- hydromagnesite (Mg$_{5}$(CO$_{3}$)$_{4}$(OH)$_{2}$·4H$_{2}$O): r2SCAN+rVV10 effective mass of holes in the b direction 11 m_0, hole band mass in a direction inclined at 5° to [001] 37 m_0
- CoNb3(PO4)6 (P1): r2SCAN+U hole effective mass m$_{h}$* at 11° from the (001) normal 11 m_0, hole mass along an axis tilted 25° from [10−1] 15 m_0, m$_{h}$* (10° from b) 21 m_0